Crystal & Space group & System & Method & Remark & Result \\
\hline
titanium(IV) carbide & Fm-3m, cubic & La diffusion via vacancies, on Ti's site, paired with a vacancy of Ti, rich limits set by the pure elements or spontaneous vacancies, ignoring other compounds & optB86b-vdW on r2SCAN geometries & the same calculation in r2SCAN missed its lab check; a lower path may be missing; diffusion in real samples may be far faster & Q with thermal equilibrium vacancies (Ti-rich limit) 6.91 eV; Q with thermal equilibrium vacancies (C-rich limit) 6.04 eV \\
Mo3Al & Pm-3n & Zn migration by the vacancy mechanism, on Mo's site, paired with a vacancy of Mo, rich limits set by the pure elements or spontaneous vacancies, ignoring other compounds & r2SCAN & this method missed its lab check; an upper bound; diffusion in real samples may be far faster & Q with thermal equilibrium vacancies (Mo-rich limit) 5.92 eV; Q with thermal equilibrium vacancies (Al-rich limit) 5.58 eV \\
trinickel silicide & Pm-3m, cubic & Zr diffusion via vacancies, on Ni's site, paired with a vacancy of Ni, rich limits set by the pure elements or spontaneous vacancies, ignoring other compounds & r2SCAN & this method missed its lab check; diffusion in real samples may be far faster & Q with thermal equilibrium vacancies (Ni-rich limit) 2.23 eV; Q with thermal equilibrium vacancies (Si-rich limit) 1.65 eV \\
Al3 Ni2 & P-3m1, trigonal & Na diffusion via vacancies, on Al's site, paired with a vacancy of Al, rich limits set by the pure elements or spontaneous vacancies, ignoring other compounds & PBEsol on r2SCAN geometries & the same calculation in r2SCAN missed its lab check; an upper bound; diffusion in real samples may be far faster & Q with thermal equilibrium vacancies (Ni-rich limit) 2.69 eV; Q with thermal equilibrium vacancies (Al-rich limit) 3.73 eV \\
niobium disilicide & P6222, hexagonal & Mn diffusion via vacancies, on Nb's site, paired with a vacancy of Nb, rich limits set by the pure elements or spontaneous vacancies, ignoring other compounds & RPBE on r2SCAN geometries & the same calculation in r2SCAN missed its lab check; an upper bound; a lower path may be missing; diffusion in real samples may be far faster & Q with thermal equilibrium vacancies (Nb-rich limit) 7.94 eV; Q with thermal equilibrium vacancies (Si-rich limit) 6.36 eV \\
ZrC & Fm-3m & Rh migration by the vacancy mechanism, on C's site, paired with a vacancy of C, rich limits set by the pure elements or spontaneous vacancies, ignoring other compounds & RPBE on r2SCAN geometries & the same calculation in r2SCAN missed its lab check; diffusion in real samples may be far faster & Q with thermal equilibrium vacancies (Zr-rich limit) 2.13 eV; Q with thermal equilibrium vacancies (C-rich limit) 3.00 eV \\
dinickel silicide & Pnma, orthorhombic & Bi diffusion via vacancies, starting from Bi on Ni's site and a vacancy of Ni, whose lowest pair has Bi moved to Si's site, axes b < a < c, rich limits set by the pure elements or spontaneous vacancies, ignoring other compounds & optB86b-vdW on r2SCAN geometries & the same calculation in r2SCAN missed its lab check; an upper bound; diffusion in real samples may be far faster & Q with thermal equilibrium vacancies (Ni-rich limit) 1.87 eV; Q with thermal equilibrium vacancies (Si-rich limit) 1.06 eV \\
Ru2Al3 & I4/mmm & La migration by the vacancy mechanism, on Ru's site, paired with a vacancy of Ru, rich limits set by the pure elements or spontaneous vacancies, ignoring other compounds & optB86b-vdW on r2SCAN geometries & the same calculation in r2SCAN missed its lab check; diffusion in real samples may be far faster & Q with thermal equilibrium vacancies (Ru-rich limit) 4.60 eV; Q with thermal equilibrium vacancies (Al-rich limit) 2.92 eV \\
ruthenium monoaluminide & Pm-3m, cubic & Bi diffusion via vacancies, on Al's site, paired with a vacancy of Al, rich limits set by the pure elements or spontaneous vacancies, ignoring other compounds & r2SCAN & this method missed its lab check; a structure wasn't relaxed in its final electronic state; an upper bound; the vacancy wasn't relaxed in its final electronic state; diffusion in real samples may be far faster & Q with thermal equilibrium vacancies (Ru-rich limit) 5.38 eV; Q with thermal equilibrium vacancies (Al-rich limit) 6.80 eV \\
tantalum(IV) carbide & Fm-3m, cubic & Y diffusion via vacancies, on Ta's site, paired with a vacancy of Ta, rich limits set by the pure elements or spontaneous vacancies, ignoring other compounds & RPBE on r2SCAN geometries & the same calculation in r2SCAN missed its lab check; diffusion in real samples may be far faster & Q with thermal equilibrium vacancies (Ta-rich limit) 7.72 eV; Q with thermal equilibrium vacancies (C-rich limit) 7.31 eV \\
tantalum heminitride & P-31m, trigonal & La diffusion via vacancies, on Ta's site, paired with a vacancy of Ta, rich limits set by the pure elements or spontaneous vacancies, ignoring other compounds & optB86b-vdW on r2SCAN geometries & the same calculation in r2SCAN missed its lab check; diffusion in real samples may be far faster & Q with thermal equilibrium vacancies (Ta-rich limit) 5.92 eV; Q with thermal equilibrium vacancies (N-rich limit) 4.37 eV \\
MoSi2 & I4/mmm & Sb migration by the vacancy mechanism, on Si's site, paired with a vacancy of Si, rich limits set by the pure elements or spontaneous vacancies, ignoring other compounds & r2SCAN & this method missed its lab check; may not be converged with the cell's size; diffusion in real samples may be far faster & Q with thermal equilibrium vacancies (Mo-rich limit) 1.65 eV; Q with thermal equilibrium vacancies (Si-rich limit) 2.35 eV \\
tungsten monocarbide & P-6m2, hexagonal & Sb diffusion via vacancies, on W's site, paired with a vacancy of W, rich limits set by the pure elements or spontaneous vacancies, ignoring other compounds & r2SCAN & this method missed its lab check; diffusion in real samples may be far faster & Q with thermal equilibrium vacancies (W-rich limit) 9.93 eV; Q with thermal equilibrium vacancies (C-rich limit) 9.47 eV \\
niobium(III) nitride & P-6m2, hexagonal & Pd diffusion via vacancies, on N's site, paired with a vacancy of N, rich limits set by the pure elements or spontaneous vacancies, ignoring other compounds & optB86b-vdW on r2SCAN geometries & the same calculation in r2SCAN missed its lab check; an upper bound; diffusion in real samples may be far faster & Q with thermal equilibrium vacancies (Nb-rich limit) 4.32 eV; Q with thermal equilibrium vacancies (N-rich limit) 6.99 eV \\
molybdenum mononitride & Pnma, orthorhombic & Ta diffusion via vacancies, on Mo's site, paired with a vacancy of Mo, axes b < c < a, rich limits set by the pure elements or spontaneous vacancies, ignoring other compounds & RPBE on r2SCAN geometries & the same calculation in r2SCAN missed its lab check; the perfect host can distort, which makes this less sure; a lower path may be missing; diffusion in real samples may be far faster & Q with thermal equilibrium vacancies (Mo-rich limit) 3.15 eV; Q with thermal equilibrium vacancies (N-rich limit) 2.71 eV \\
Al1 Sc1 & Pm-3m, cubic & Pd diffusion via vacancies, on Sc's site, paired with a vacancy of Sc, rich limits set by the pure elements or spontaneous vacancies, ignoring other compounds & RPBE on r2SCAN geometries & the same calculation in r2SCAN missed its lab check; the whole cell distorts, so it may depend on the cell's size; may not be converged with the cell's size; an upper bound; diffusion in real samples may be far faster & Q with thermal equilibrium vacancies (Sc-rich limit) 2.38 eV; Q with thermal equilibrium vacancies (Al-rich limit) 1.52 eV \\